When Gd$_{2}$PbF$_{8}$ [C2/m, No. 12] is calculated with r²SCAN, the average spin moment per Gd atom including induced moments is 7 Bohr magnetons. We ran r²SCAN on Pr3IrO7 [Cmcm] and found that its average spin moment per Ir atom including induced moments is 2 Bohr magnetons. When Fe$_{2}$Sr$_{2}$Ge$_{2}$C [C2/m, No. 12] is calculated with r²SCAN, the average spin moment per Fe atom including induced moments is 1.87 Bohr magnetons. We ran r²SCAN on C$_{3}$H$_{10}$Mn$_{2}$N$_{2}$Se$_{2}$ [Cmc2$_{1}$, No. 36] and found that its average spin moment per Mn atom including induced moments is 4.88 Bohr magnetons.